| compound | space group | system | method | remark | result |
|---|---|---|---|---|---|
| 6H-zinc sulfide | - | V<sub>Zn</sub><sup>0</sup> (site 2 of 3), 36-atom supercell | r²SCAN | doubtful: the moment doesn't fit the electron count, so bands are partly filled on this k-mesh | net magnetic moment of the simulation cell (spin only) 1.625 μ_B; maximum local spin moment 0.219 μ_B |
| Ba2Si | P31m | Ga substituting for Si (3-fold site), 1 in 9 | r²SCAN+D3(BJ) | - | net magnetic moment of the simulation cell (spin only) 1 μ_B; maximum local spin moment 0.335 μ_B |
| Na<sub>2</sub>AcYS<sub>4</sub> | P2/m | V<sub>Ac</sub><sup>0</sup>, 32-atom supercell | AM05 | - | net magnetic moment of the simulation cell (spin only) 2.999 μ_B; maximum local spin moment 0.255 μ_B |
| CaZrTeO<sub>6</sub> | P312 | H<sub>O</sub>, 1 out of 18 | r²SCAN | - | net magnetic moment of the simulation cell (spin only) 1 μ_B; maximum local spin moment 0.144 μ_B |
| Na<sub>2</sub>PdH<sub>4</sub> | I4/mmm | V<sub>Na</sub><sup>0</sup>, 28-atom supercell | SCAN | - | net magnetic moment of the simulation cell (spin only) 1 μ_B; maximum local spin moment 0.209 μ_B |
| Mg<sub>2</sub>MoInO<sub>6</sub> | R3 | Ca<sub>Mg</sub> (site 1 of 2), 1 out of 8 | LDA | doubtful: the moment doesn't fit the electron count, so bands are partly filled on this k-mesh | net magnetic moment of the simulation cell (spin only) 3.785 μ_B; maximum local spin moment 0.692 μ_B |
| Y2OS2 | P21/c | As substituting for S (5-fold site), 1 in 16 | r²SCAN+D3(BJ)-ATM | - | net magnetic moment of the simulation cell (spin only) 1 μ_B; maximum local spin moment 0.471 μ_B |
| Ga<sub>4</sub>Al<sub>3</sub>P<sub>7</sub> | Imm2 | V<sub>Al</sub><sup>0</sup> (site 2 of 2), 28-atom supercell | r²SCAN+D3(BJ)-ATM | doubtful: the moment doesn't fit the electron count, so bands are partly filled on this k-mesh | net magnetic moment of the simulation cell (spin only) 2 μ_B; maximum local spin moment 0.373 μ_B |
| BiCrS<sub>3</sub> | P-1 | Sn<sub>Bi</sub>, 1 out of 6 | rVV10 | doubtful: the moment doesn't fit the electron count, so bands are partly filled on this k-mesh | net magnetic moment of the simulation cell (spin only) 17.21 μ_B; maximum local spin moment 2.832 μ_B |
| strontium yttrium oxide | I4<sub>1</sub>/amd | K<sub>Sr</sub>, 1 out of 4 | r²SCAN | - | net magnetic moment of the simulation cell (spin only) 1 μ_B; maximum local spin moment 0.196 μ_B |
| SrLaFeSnO<sub>6</sub> | Pc | Al<sub>Sn</sub>, 1 out of 4 | GGA-PBEsol | not the ground state | net magnetic moment of the simulation cell (spin only) 19 μ_B; maximum local spin moment 3.718 μ_B |
| Mn<sub>8</sub>N | Fm-3m | P<sub>N</sub>, 1 out of 4 | HSE | - | net magnetic moment of the simulation cell (spin only) 118.2 μ_B; maximum local spin moment 4.024 μ_B |
| Ge<sub>2</sub>VF<sub>8</sub> | C2/m | Ge<sub>i</sub><sup>0</sup>, 33-atom supercell | LDA+U | - | net magnetic moment of the simulation cell (spin only) 5 μ_B; maximum local spin moment 1.813 μ_B |
| SrMg<sub>5</sub>P<sub>4</sub> | P-3m1 | V<sub>P</sub><sup>0</sup> (4-fold site), 40-atom supercell | GGA-PBEsol | doubtful: the k-mesh, or the interpolation on it, may be too coarse | net magnetic moment of the simulation cell (spin only) 0.000 μ_B; maximum local spin moment 0.000 μ_B |
| fergusonite LuNbO4 | C2/c | Mn substituting for Lu, 1 in 4 | GGA-PBEsol | - | net magnetic moment of the simulation cell (spin only) 4 μ_B; maximum local spin moment 3.300 μ_B |
| beta-copper(I) iodide | P-3m1 | S<sub>I</sub>, 1 out of 18 | TASK | - | net magnetic moment of the simulation cell (spin only) 0.994 μ_B; maximum local spin moment 0.120 μ_B |
| inverse perovskite Ba<sub>3</sub>SiO | - | Cu<sub>i</sub><sup>0</sup>, 40-atom supercell | r²SCAN | doubtful | net magnetic moment of the simulation cell (spin only) 0.000 μ_B; maximum local spin moment 0.000 μ_B |
| RaCa2Sb2 | P-3m1 | Te substituting for Sb, 1 in 12 | AM05 | doubtful | net magnetic moment of the simulation cell (spin only) 0.932 μ_B |
| Cs<sub>2</sub>PtH<sub>4</sub> | P4<sub>2</sub>/mnm | V<sub>H</sub><sup>0</sup> (site 2 of 2), 28-atom supercell | r²SCAN | - | net magnetic moment of the simulation cell (spin only) 1 μ_B; maximum local spin moment 0.297 μ_B |
| Zr2TiMnS6 | R3 | Fe substituting for Mn, 1 in 4 | HSE | doubtful | net magnetic moment of the simulation cell (spin only) 17.21 μ_B; maximum local spin moment 4.298 μ_B |
| BaAl2S4 | P4/nbm | neutral Al vacancy (site 1 of 2), 28-atom cell | r²SCAN | - | net magnetic moment of the simulation cell (spin only) 1 μ_B; maximum local spin moment 0.308 μ_B |
| hexagonal YGaO<sub>3</sub> | P6<sub>3</sub>cm | Ba<sub>Y</sub> (site 1 of 2), 1 out of 6 | LDA | - | net magnetic moment of the simulation cell (spin only) 1 μ_B; maximum local spin moment 0.259 μ_B |
| CdZn<sub>2</sub>Te<sub>3</sub> | Cc | Tl<sub>Cd</sub>, 1 out of 6 | LDA | doubtful | net magnetic moment of the simulation cell (spin only) 0.001 μ_B; maximum local spin moment 0.000 μ_B |
| HgZn<sub>3</sub>O<sub>4</sub> | Pmn2<sub>1</sub> | N<sub>O</sub> (site 2 of 3), 1 out of 16 | GGA-PBEsol | - | net magnetic moment of the simulation cell (spin only) 0.907 μ_B; maximum local spin moment 0.277 μ_B |
| In<sub>2</sub>B<sub>5</sub>N<sub>7</sub> | Cm | Si<sub>B</sub> (site 4 of 5), 1 out of 15 | GGA-PBEsol | doubtful | net magnetic moment of the simulation cell (spin only) 0.185 μ_B; maximum local spin moment 0.019 μ_B |
| CuN<sub>3</sub>C<sub>3</sub>H<sub>4</sub>Cl | P-1 | Cu<sub>i</sub><sup>0</sup>, 24-atom supercell | LDA | - | net magnetic moment of the simulation cell (spin only) 1 μ_B; maximum local spin moment 0.228 μ_B |
| Ba<sub>3</sub>CaF<sub>8</sub> | I4/mmm | V<sub>F</sub><sup>0</sup>, 24-atom supercell | GGA-PBEsol | doubtful: it relaxed to a cell whose proportions differ from the given one's by over 8% | net magnetic moment of the simulation cell (spin only) 1 μ_B; maximum local spin moment 0.028 μ_B |
| triclinic CaGe<sub>2</sub>O<sub>5</sub> | - | C<sub>O</sub> (site 4 of 5), doped with 10% carbon | TASK | - | net magnetic moment of the simulation cell (spin only) 2 μ_B; maximum local spin moment 0.907 μ_B |
| HfGeO4 | I41/a | Co substituting for Ge, 1 in 8 | LDA+U | - | net magnetic moment of the simulation cell (spin only) 5 μ_B; maximum local spin moment 3.124 μ_B |
| Rb<sub>2</sub>NiBr<sub>5</sub> | I4mm | Cs<sub>Rb</sub>, 1 out of 8 | r²SCAN | - | net magnetic moment of the simulation cell (spin only) 4 μ_B; maximum local spin moment 0.919 μ_B |
| thallium(I) oxide | R-3m | V<sub>Tl</sub><sup>0</sup> (site 2 of 2), 24-atom supercell | LDA+U | doubtful: the moment doesn't fit the electron count, so bands are partly filled on this k-mesh | net magnetic moment of the simulation cell (spin only) 0.856 μ_B; maximum local spin moment 0.209 μ_B |
| Cu<sub>3</sub>P<sub>2</sub>O<sub>8</sub> | R3 | Si<sub>P</sub> (site 2 of 2), 1 out of 4 | r²SCAN-L | not the ground state | net magnetic moment of the simulation cell (spin only) 5 μ_B; maximum local spin moment 0.615 μ_B |